First-principles data

1. amorphous HfO₂–crystalline HfMo interface, interfacial oxygen 4.5 nm⁻²: DFT (r2SCAN) (remark: a learned potential made the glass; this method failed its lab check) WF_eff 3.715 eV
2. NiGe(212)/Ge(001) interface with S substituted for Ge, 1.55×10¹⁴ cm⁻²: DFT (r2SCAN) (remark: a nearly equal site gives another shift; the contact is strongly strained; an idealized interface; this method failed its lab check) E_rel (Ge site, NiGe interior, main interface site = 0) 0.43 eV
3. amorphous Ga₀.₈Zr₀.₂O₀.₉₇N₀.₄₂ in contact with 4H-SiC: dielectric-dependent PBE0 (remark: a learned potential made the glass) calculated band-gap energy of the gate insulator 3.705 eV
4. interface of Si₀.₅₉₃₇₅Ge₀.₃₇₅Sn₀.₀₃₁₂₅ with Si₀.₅Ge₀.₅, strained to Si₀.₅Ge₀.₅ (001): HSE06 with spin–orbit coupling conduction band step from Si₀.₅₉₃₇₅Ge₀.₃₇₅Sn₀.₀₃₁₂₅ to Si₀.₅Ge₀.₅ 0.055 eV, valence band step from Si₀.₅Ge₀.₅ to Si₀.₅₉₃₇₅Ge₀.₃₇₅Sn₀.₀₃₁₂₅ -0.011 eV, calculated Eg(Si₀.₅₉₃₇₅Ge₀.₃₇₅Sn₀.₀₃₁₂₅) 0.924 eV, calculated Eg(Si₀.₅Ge₀.₅) 0.968 eV
5. Sc₂O₂S(0001) contacted by Ta(111): r2SCAN+rVV10 with HSE06 band edges (remark: this method failed a lab check: a barrier's change between two metals on one substrate) electron barrier height 0.76 eV, hole barrier height 2.48 eV
6. AlGaN₂(010)/TaC(100): r2SCAN+rVV10 (remark: carriers leaked into the film; this method missed its lab check) film's through-thickness static dielectric constant κ 8.77
7. amorphous Al₂O₃–largely disordered W₃Y interface, interfacial oxygen 4.5 nm⁻²: r2SCAN with HSE06 band edges (remark: a learned potential made the glass; doubtful) hole barrier height 4.524 eV
8. MoSi₂–ZnSe(110) interface: DFT (r2SCAN) interfacial energy 2.03 J/m²
9. amorphous HfO₂–crystalline Ta₃HfC₄ interface, interfacial oxygen 7 nm⁻²: DFT (r2SCAN) (remark: a learned potential made the glass; this method failed its lab check) WF_eff 3.900 eV
10. CaSi–InP(100) interface: DFT (r2SCAN) interfacial energy -0.46 J/m²
11. Sr-terminated SrZrO₃(101)/TiAl(101) interface: r2SCAN+rVV10 with HSE06 band edges electron barrier height 0.99 eV
12. interface of AlAs₀.₇₅Sb₀.₂₅ with Al₀.₅Ga₀.₅As₀.₉₃₇₅Sb₀.₀₆₂₅, strained to GaAs (001): HSE06 with spin–orbit coupling conduction band step from AlAs₀.₇₅Sb₀.₂₅ to Al₀.₅Ga₀.₅As₀.₉₃₇₅Sb₀.₀₆₂₅ 0.324 eV, valence band step from Al₀.₅Ga₀.₅As₀.₉₃₇₅Sb₀.₀₆₂₅ to AlAs₀.₇₅Sb₀.₂₅ 0.063 eV, calculated Eg(AlAs₀.₇₅Sb₀.₂₅) 1.406 eV, calculated Eg(Al₀.₅Ga₀.₅As₀.₉₃₇₅Sb₀.₀₆₂₅) 1.793 eV